Simulation summary

TiNi6Ge6 (space group P6/mmm) was studied in GGA-PBEsol, where its second-order elastic constant C13 equals 113.5 GPa, its second-order elastic constant C33 equals 374.2 GPa, its second-order elastic constant C44 equals 75.79 GPa, its maximum local spin moment equals 0.385 μ_B, its ν (Hill average) equals 0.303 and its polycrystalline longitudinal elastic wave velocity v_l equals 5.747 km/s.

A Sb_Nb center in 1T-niobium diselenide (1 of 9 replaced) was studied in r2SCAN+D3(BJ), where its unit cell dimension a equals 3.555 Å, its c-axis lattice parameter equals 6.159 Å, its ⟨d_NN⟩ (dopant site, 6-fold coordination) equals 2.659 Å and its volume change per atom equals 2.752 %.

Within GGA-PBEsol, a Pb_Hg^0 center in PbSn2HgTe4 (space group P2/m) (supercell of 32 atoms) is found to have a near-Fermi-level density of states (DOS, window half-width ≈ 0.4 eV) of 0.314 states/eV per atom.

Within GGA-PBEsol, ThNp3O4Se4 (space group I4mm) (remark: doubtful) is found to have a near-Fermi-level density of states (DOS, window half-width ≈ 0.4 eV) of 1.359 states/eV per atom and an electron spin polarization in an energy window around E_F of 98.44 %.